Calculated properties

Task: estimate the B2GP-PLYP-D3(BJ)//ωB97X-D3(BJ) result for electron-impact dissociative attachment of C₂H₅F gas forming C₂H₅ and F⁻ (parent molecule: fluoroethane) (remark: not checked against measurements).
Answer: thermochemical threshold energy at 0 K 1.37 eV

Task: estimate the ωB97M-V//ωB97X-D3(BJ) result for the gas-phase dissociative ionization e⁻ + P(SiH3)3 → P(SiH3)2⁺ (rearranged) + SiH3 + 2 e⁻ (remark: not checked against measurements).
Answer: thermochemical threshold energy at 0 K 10.52 eV